| Crystal | Symmetry | Theory | Formation energy per atom [eV/atom] |
|---|---|---|---|
| Ni6AlAs | P4/mmm | N12 | -0.43 |